Computed values

* vacancy on the Si site near the SiO2-on-4H-SiC(1-100) interface, 4H-SiC side of interface 1, depth 2.8 Å, site with 4 C neighbors: HISS (remark: one site in one model; the same calculation in HSE06 missed its lab check) thermodynamic transition level ε(-1/-2) relative to the 4H-SiC valence band maximum 2.74 eV, thermodynamic transition level ε(-2/-3) relative to the 4H-SiC valence band maximum 3.32 eV